{"compound": "InHgCl", "space_group": "No. 139", "system": "substitutional Zn impurity at the Hg site, 25% Zn doping", "method": "r²SCAN+rVV10", "unit-cell parameter c [Å]": 17.57, "ΔV/V (per-atom volumes) [%]": -5.372}
{"compound": "In5Ba3", "space_group": "No. 194", "system": "neutral vacant In site (10-fold site), 32 atoms per supercell", "method": "r²SCAN", "average outward displacement of the defect's nearest neighbors [Å]": 0.005, "greatest distance moved by any host atom [Å]": 0.218}
{"compound": "Au2AgIn", "space_group": "I-4m2", "system": "(100) surface, 10.2 Å film", "method": "HSEsol+SOC", "remark": "doubtful: it includes the strain energy of another functional's geometry", "surface energy γ [J m-2]": 1.1}
{"compound": "VTe2H", "space_group": "No. 160", "system": "sheet, 1L", "method": "HSE06+D3", "thickness t measured between outermost atomic centres [Å]": 3.674, "lattice parameter along the a axis [Å]": 3.400}